DFT results

Formula; Symmetry; Method; Remark; Result
Y2HfTiN2O4; C2; r²SCAN; -; "relative permittivity εr (electronic contribution, averaged over directions) 6.010; n_avg (long-wavelength limit, mean over directions) 2.451"
Al3GaS4Se4Sr2; Pm; GGA-PBEsol; -; "relative permittivity εr (electronic contribution, averaged over directions) 5.467; n_avg (long-wavelength limit, mean over directions) 2.338"
BiGaO2S; P4mm; LDA; -; "relative permittivity εr (electronic contribution, averaged over directions) 7.170; n_avg (long-wavelength limit, mean over directions) 2.678; birefringence (ne − no) -0.287; lowest zone-center optical phonon frequency (negative if imaginary) 108.4 cm⁻¹"
Cs5K3S2Se2; Cm; r²SCAN; -; "relative permittivity εr (electronic contribution, averaged over directions) 3.211; n_avg (long-wavelength limit, mean over directions) 1.792"
CdHgS4Zn2; P-42m; GGA-PBEsol; doubtful; "relative permittivity εr (electronic contribution, averaged over directions) 7.199; n_avg (long-wavelength limit, mean over directions) 2.683"
Pb2ZnSeTe2; I-4m2; GGA-PBEsol; doubtful; "relative permittivity εr (electronic contribution, averaged over directions) 10.21; n_avg (long-wavelength limit, mean over directions) 3.195"
NaLiTiF6; P312; r²SCAN; -; "relative permittivity εr (electronic contribution, averaged over directions) 2.298; n_avg (long-wavelength limit, mean over directions) 1.516; birefringence (ne − no) 0.015"
ordered AlAs0.5Sb0.5; Pmm2; GGA-PBEsol; doubtful; "relative permittivity εr (electronic contribution, averaged over directions) 11.14; n_avg (long-wavelength limit, mean over directions) 3.337"